Simulation summary

| Compound | Symmetry | Functional | Result |
|---|---|---|---|
| cubic Rb2MnInBr6 | #225 | r2SCAN+U+rVV10 | nearest-neighbour bond length d(Mn–Br) 2.65 Å; nearest-neighbour bond length d(In–Br) 2.82 Å; nearest-neighbour bond length d(Rb–Br) 3.87 Å |
| orthorhombic HfRhGa2 | #63 | r²SCAN | nearest-neighbour bond length d(Rh–Ga) 2.51 Å; nearest-neighbour bond length d(Hf–Rh) 2.74 Å |
| SrSnS2F | P4/nmm | r²SCAN | nearest-neighbour bond length d(Sn–S) 2.41 Å; nearest-neighbour bond length d(Sr–F) 2.46 Å |
| Pd6SnSbTe | I4mm | r²SCAN | nearest-neighbour bond length d(Pd–Sb) 2.58 Å; nearest-neighbour bond length d(Pd–Te) 2.75 Å; nearest-neighbour bond length d(Pd–Sn) 2.81 Å; Pd–Pd nearest-neighbor distance 2.82 Å |
| tetragonal Cs2RbCa2F7 | #139 | r²SCAN | nearest-neighbour bond length d(Ca–F) 2.23 Å; nearest-neighbour bond length d(Cs–F) 2.97 Å; nearest-neighbour bond length d(Rb–F) 3.12 Å |
| rhombohedral Cr2IrN | #160 | r²SCAN | nearest-neighbour bond length d(Cr–N) 2.00 Å; nearest-neighbour bond length d(Cr–Ir) 2.65 Å |
| cubic Rb2CdMnF6 | #225 | r2SCAN+U | nearest-neighbour bond length d(Mn–F) 2.11 Å; nearest-neighbour bond length d(Cd–F) 2.22 Å; nearest-neighbour bond length d(Rb–F) 3.06 Å |
| monoclinic C14H18Cl4MoN2 | #12 | r2SCAN+rVV10 | nearest-neighbour bond length d(H–C) 1.08 Å; nearest-neighbour bond length d(N–C) 1.34 Å; C–C nearest-neighbor distance 1.38 Å; nearest-neighbour bond length d(N–Mo) 2.19 Å; nearest-neighbour bond length d(Mo–Cl) 2.35 Å |